First-principles data

Calculations on AlGa2Ni3 [#164] with r²SCAN yield a theoretical band gap of 0.0 eV. Calculations on a (001)-oriented surface of tetragonal scheelite VBiO4 with r2SCAN+U yield a surface energy of 0.4 J/m2.